Computed values

| Formula | Space group | System | Theory | Remark | Result | experimental value |
|---|---|---|---|---|---|---|
| zinc sulphide (ZnS) | No. 119 | neutral V_{Zn} defect, biaxially strained by -1% in the (001) plane, cell of 32 atoms | PBEsol | doubtful: the moment doesn't fit the electron count, so bands are partly filled on this k-mesh | total spin moment per cell 0.882 μB; highest spin magnetic moment among all atomic sites 0.072 μB | - |
| RuNiGe2 | P21 | (100) surface, 14.3 Å film | r2SCAN+rVV10 | - | density of states at the Fermi energy 0.373 states/eV per atom | - |
| W2GeSi3 | Amm2 | (010) surface, 9.1 Å film | PBEsol | - | work function 4.44 eV | - |
| ScRuGe (scandium ruthenium germanide) | No. 189 | (101̄0) surface plane, t_film = 11.9 Å | LDA | - | mean nearest-neighbour distance 2.540 Å; slab thickness between the outermost nuclei 10.47 Å; minimum interatomic distance 2.412 Å | - |
| NbMoS3Se | P3m1 | - | optB88-vdW | - | average DOS within approximately ±0.4 eV of the Fermi level 0.362 states/eV per atom | - |
| intermetallic Co₅Ni | No. 10 | - | PBEsol | - | formation enthalpy 0.01 eV/atom | - |
| Cd5 S3 Se2 (010) surface | No. 8 | t_film = 6.4 Å | PET-MAD-S 1.6 (machine-learned potential) | - | surface energy per unit area 0.45 J/m2 | - |
| ScAlO3 | C2/m | - | PBEsol | - | theoretical density 3.551 g/cc; mean nearest-neighbour distance 1.829 Å; a 12.60 Å; b-axis length 3.116 Å; cell length c 5.839 Å; cell angle beta (conventional cell) 101.8 degrees | ScAlO3 (perovskite, Pnma): density = 4.28 g/cm³ |
| C1 Ge5 Si2 | No. 111 | - | PBEsol | - | average volume per atom 19.0 Å3/atom | - |
| Si3P4 | I-43d | neutral P-on-Si antisite, 28-atom cell | revTPSS | - | average DOS within approximately ±0.4 eV of the Fermi level 0.215 states/eV per atom | - |
| Y₂ScInN₄ (yttrium scandium indium nitride) | No. 12 | (010) surface plane, t_film = 8.4 Å | PBE | - | CBM depth below vacuum 2.67 eV | - |
| B1 cesium fluoride (110) surface | - | t_film = 6.3 Å | LDA | doubtful: it includes the strain energy of another functional's geometry | surface energy per unit area 0.38 J/m2 | - |
| InSbSeTe2 | R3m | sheet, 1 layer | r2SCAN+D3(BJ) | - | theoretical direct gap Eg,dir 1.081 eV | - |
| F1 Mg1 N1 Zn1 | No. 187 | - | PBEsol+D3 | doubtful: it includes the strain energy of another functional's geometry | formation enthalpy -1.31 eV/atom | - |
| yttrium chromite (YCrO₃) | No. 62 | (100) surface plane, t_film = 11.1 Å | RPBE | not the ground state | CBM depth below vacuum 3.15 eV | - |
| CoPd | P-6m2 | (11-20) surface, 7.9 Å film | PBEsol | - | surface energy per unit area 2.10 J/m2 | - |